Simulation summary

HSE06+rVV10 on r²SCAN+rVV10 geometries run on one Ni atom on free-standing graphene with a Stone-Wales defect (remark: not checked against measurements) finished: barrier to pass through the sheet from where it lands = 3.54 eV
rev-vdW-DF2 on r²SCAN+rVV10 geometries run on single Mo atom on freestanding pristine monolayer MoTe₂ in the 1H phase (remark: not checked against measurements; a trap on the path costs more to leave; assumes that the spin changes freely) finished: barrier to pass through the sheet from where it lands = 0.71 eV
rev-vdW-DF2 run on one Ag atom on a free-standing 1H-TaS₂ sheet with an isolated Ta vacancy (remark: not checked against measurements; a trap on the path costs more to leave; leaving the opening costs more) finished: barrier to pass through the sheet from where it lands = 0.08 eV
RPBE on r²SCAN+rVV10 geometries run on isolated Ru atom on defective free-standing ML 1T-HfSe₂ (one V_Se, upper Se sublayer) (remark: not checked against measurements; may not be converged; a trap on the path costs more to leave; assumes that the spin changes freely) finished: barrier to pass through the sheet from where it lands (from above) = 0.85 eV, barrier to pass through the sheet from where it lands (from below) = 1.31 eV
RPBE on r²SCAN+rVV10 geometries run on single Au atom on freestanding monolayer 1H-WS₂ with an O_S substitutional defect in the upper face (remark: not checked against measurements; a trap on the path costs more to leave) finished: barrier to pass through the sheet from where it lands (from above) = 7.28 eV, barrier to pass through the sheet from where it lands (from below) = 7.67 eV
rev-vdW-DF2 on r²SCAN+rVV10 geometries run on one Pt atom on unsupported monolayer 1H-MoS₂ with a 21.8° tilt boundary of pentagon-heptagon pairs, Mo-Mo bonded (remark: not checked against measurements; leaving the opening costs more) finished: barrier to pass through the sheet from where it lands = 1.63 eV
rev-vdW-DF2 on r²SCAN+rVV10 geometries run on single Cd atom on a freestanding h-BN sheet, one layer thick, with one B atom removed (remark: not checked against measurements; leaving the opening costs more) finished: barrier to pass through the sheet from where it lands = 1.71 eV
HSE06+rVV10 on r²SCAN+rVV10 geometries run on Sn single atom on pristine 1T-phase TiS₂ monolayer, free-standing (remark: not checked against measurements) finished: barrier to pass through the sheet from where it lands = 4.23 eV
HSE06+rVV10 on r²SCAN+rVV10 geometries run on single In atom on freestanding 1H-MoTe₂ monolayer with an Te divacancy formed by removing the top and bottom Te atoms of one column (remark: not checked against measurements; the top is a crossing of two electronic states; assumes that the spin changes freely; leaving the opening costs more) finished: barrier to pass through the sheet from where it lands = 0.47 eV, barrier to pass through the sheet from its deepest site = 1.25 eV
rev-vdW-DF2 on r²SCAN+rVV10 geometries run on one Nb atom on a free-standing 1H-WSe₂ sheet with an isolated W vacancy (remark: not checked against measurements; a trap on the path costs more to leave; from below, a trap on the path costs more to leave; leaving the opening costs more; this method shows no barrier at that structure) finished: barrier to pass through the sheet from where it lands (from above) = -0.02 eV, barrier to pass through the sheet from where it lands (from below) = -0.02 eV
HSE06+rVV10 on r²SCAN+rVV10 geometries run on Sn single atom + V_Se(top) + V_Se(bottom), nearest pair, in free-standing 1T-PtSe₂ monolayer (remark: not checked against measurements; leaving the opening costs more) finished: barrier to pass through the sheet from where it lands = 1.25 eV
RPBE on r²SCAN+rVV10 geometries run on single Pd atom on freestanding pristine monolayer MoSe₂ in the 1H phase (remark: not checked against measurements) finished: barrier to pass through the sheet from where it lands = 3.78 eV